Calculated properties

crystal & space group & case & method & remark & result \\
\hline
Ag$_4$BaSb$_2$ & No. 136 & - & vdW-DF3-opt2 & - & mean density of states in a window of roughly ±0.4 eV centred on E$_F$ 0.268 states/eV per atom \\
rock salt titanium mononitride & - & Sc-for-Ti substitution, 3.7% Sc & mBEEF & - & mean density of states in a window of roughly ±0.4 eV centred on E$_F$ 0.394 states/eV per atom \\
Zr2Hf2S6TeSe & Cm & - & LDA & - & mean density of states in a window of roughly ±0.4 eV centred on E$_F$ 0.168 states/eV per atom \\
AlFeRu$_2$ & No. 166 & - & r2SCAN & - & mean density of states in a window of roughly ±0.4 eV centred on E$_F$ 0.553 states/eV per atom; largest local spin magnetic moment μ$_{spin}$ 3.061 μB \\
Ti6Co5Cu & Immm & Pt substituting for Co (site 2 of 3), 1 in 10 & PBEsol & doubtful: it relaxed to a cell whose proportions differ from the given one's by over 8% & mean density of states in a window of roughly ±0.4 eV centred on E$_F$ 1.134 states/eV per atom; spin polarisation in the vicinity of the Fermi level 11.07 %; net spin magnetisation per cell 6.207 μB; largest local spin magnetic moment μ$_{spin}$ 0.882 μB \\
Sc2ZnGa & P4/mmm & Pb substituting for Ga, 1 in 8 & LDA & - & mean density of states in a window of roughly ±0.4 eV centred on E$_F$ 0.665 states/eV per atom \\
Mg$_3$Ba$_2$Si$_4$ & No. 2 & - & PBEsol & - & mean density of states in a window of roughly ±0.4 eV centred on E$_F$ 0.301 states/eV per atom \\
Al$_5$N$_4$As & No. 8 & Se-for-N substitution (site 1 of 2), 1 in 12 & PBEsol & - & mean density of states in a window of roughly ±0.4 eV centred on E$_F$ 0.093 states/eV per atom \\
Cr$_4$TaSc & No. 216 & Hf-for-Sc substitution, 1 in 4 & vdW-DF2 & - & mean density of states in a window of roughly ±0.4 eV centred on E$_F$ 0.697 states/eV per atom \\
AlFrGe & No. 129 & Si-for-Ge substitution, 1 in 8 & PBEsol & doubtful & mean density of states in a window of roughly ±0.4 eV centred on E$_F$ 0.171 states/eV per atom \\
Ni$_2$PTe$_2$ & No. 194 & - & rVV10 & - & mean density of states in a window of roughly ±0.4 eV centred on E$_F$ 0.635 states/eV per atom \\
Al$_3$Ru$_6$TaTi$_2$ & No. 164 & neutral vacancy on the Al sublattice (site 1 of 2), 36-atom cell & PBEsol & - & mean density of states in a window of roughly ±0.4 eV centred on E$_F$ 0.744 states/eV per atom \\
Mo$_3$TiS$_4$Se$_4$ & No. 156 & Cl-for-S substitution (site 1 of 4), 1 in 16 & HISS & - & mean density of states in a window of roughly ±0.4 eV centred on E$_F$ 0.133 states/eV per atom \\
Hf$_3$C$_2$N & No. 12 & - & r2SCAN & - & mean density of states in a window of roughly ±0.4 eV centred on E$_F$ 0.153 states/eV per atom \\
AgAu$_2$Nb & No. 8 & neutral vacancy on the Nb sublattice, 36-atom cell & HSE12 & - & mean density of states in a window of roughly ±0.4 eV centred on E$_F$ 0.401 states/eV per atom \\
Bi$_2$Pd$_4$Sr$_3$Sb$_2$ & No. 164 & - & r2SCAN+rVV10 & - & mean density of states in a window of roughly ±0.4 eV centred on E$_F$ 0.326 states/eV per atom \\